{"compound": "Al₃SbTe₂", "space_group": "No. 156", "method": "r2SCAN+rVV10", "shear modulus [GPa]": 18, "Young's modulus [GPa]": 45}
{"compound": "H₂OZn", "space_group": "No. 198", "method": "r2SCAN meta-GGA", "bulk modulus [GPa]": 47}
{"compound": "Cu₃O₄Ti", "space_group": "No. 2", "method": "r2SCAN+U", "shear modulus [GPa]": 40, "Young's modulus [GPa]": 109}
{"compound": "As₉Bi₇O₂₄", "space_group": "No. 1", "method": "HSE06 hybrid DFT", "calculated band gap [eV]": 3.77}
{"compound": "CoRh₂", "space_group": "No. 189", "system": "interstitial H", "method": "r2SCAN meta-GGA", "remark": "in a cell of 18 atoms", "binding energy of one added H atom [eV]": -0.08, "volume that one added H atom takes up [Å³]": 2.0}
{"compound": "AlLuO₃(111)", "space_group": "No. 11", "method": "r2SCAN meta-GGA", "surface energy [J/m2]": 1.45}
{"compound": "YIrAl2", "space_group": "Cmcm", "system": "compare: mixture", "method": "DFT (PBEsol)", "band gap in PBEsol [eV]": 0.00}
{"compound": "Al₁₅As₁₅S₁₆Si₂Zn₁₆", "space_group": "No. 160", "method": "r2SCANh", "volume [Å³/atom]": 21.2}
{"compound": "NbSe", "space_group": "No. 215", "method": "r2SCAN meta-GGA", "formation energy [eV/atom]": -0.65}
{"compound": "Al₆Co₃ScSi₂(20-21)", "space_group": "No. 191", "method": "r2SCAN meta-GGA", "surface energy [J/m2]": 0.99}
{"compound": "Al₂AsIr₃KPdRhSbZr₂", "space_group": "No. 156", "method": "r2SCAN meta-GGA", "net magnetic moment [μB/atom]": 0.00}
{"compound": "Zr3Sb", "space_group": "P4/mmm", "system": "no spin", "method": "r2SCAN meta-GGA", "formation energy [eV/atom]": -0.52}